Simulation summary

Formula; Case; Functional; Remark; Result
indium gallium oxide (amorphous, 3 In per 1 Ga); hydroxyl's O at interstitial H (charge +1); LAK ΔSCF on r2SCAN geometries; "a learned potential made the glass; without the cell's charged background, about 0.2 eV higher per unit of positive charge; some sites aren't minima in HSE06; some sites include a lasting rearrangement of the glass"; "ΔEB(O 1s) relative to the O average in the defect-free film (mean of 33 sites) 1.70 eV; lowest of 33 site-resolved oxygen 1s binding-energy shifts, with the oxygen mean in the defect-free film taken as zero 1.07 eV; highest of 33 site-resolved oxygen 1s binding-energy shifts, with the oxygen mean in the defect-free film taken as zero 2.96 eV; site-averaged oxygen 1s core-electron binding energy shift (ΔCEBE) for the 9 sites bonded to 2 indium and 1 gallium atoms, relative to the oxygen mean in the defect-free film 1.84 eV; O 1s ⟨ΔEb⟩ over the 17 sites with bonds to 3 In (zero at the mean O binding energy of the film without defects) 1.61 eV; site-averaged oxygen 1s core-electron binding energy shift (ΔCEBE) for the 3 sites bonded to 1 indium and 1 gallium atoms, relative to the oxygen mean in the defect-free film 1.79 eV"
pristine copper (111) substrate; "O atom (bonded to C; O-C 1.14 Å) of intact adsorbed Ni(CO)4, coverage = 1.14/nm2"; PBEsol ΔSCF on r2SCAN+rVV10 geometries; "not checked against measurements; a charge-transfer final state, so the main line may lie higher"; O 1s BE shift (after adding the work function of the surface without adsorbates, reference: O attached to C in Ni(CO)4 vapor) -1.92 eV
amorphous phase of In-Ga-Zn-O with 2:3:1 cation stoichiometry; "O atom (neighbours Ga at 1.82 Å (which has 4 O), In at 2.13 Å (5 O), In at 2.15 Å (6 O); 3.06 Å from the defect) at interstitial H (charge -1; as H on metal; nearest metals In at 1.9 Å, In at 2.0 Å, Ga at 2.7 Å, In at 3.1 Å and Zn at 3.2 Å)"; HSE06 ΔSCF on r2SCAN geometries; "not checked against measurements; a learned potential made the glass; usually not the lowest form at this charge; includes a lasting rearrangement of the glass; without the cell's charged background, about 0.2 eV higher per unit of positive charge"; ΔEB(O 1s) with respect to the pristine-film O average -0.28 eV
amorphous phase of In-Ga-Zn-O with 1:2:1 cation stoichiometry; "O atom (of a hydroxyl; neighbours Ga at 2.03 Å (which has 5 O), Zn at 2.04 Å (4 O), In at 2.16 Å (6 O); H at 0.994 Å; 0.99 Å from the defect) at interstitial H (charge +1; as a hydroxyl; nearest metals Zn at 2.4 Å, Ga at 2.5 Å, In at 2.7 Å, Zn at 2.8 Å and Zn at 2.9 Å)"; HSE06 ΔSCF on r2SCAN geometries; "a learned potential made the glass; without the cell's charged background, about 0.2 eV higher per unit of positive charge"; ΔEB(O 1s) with respect to the pristine-film O average 1.78 eV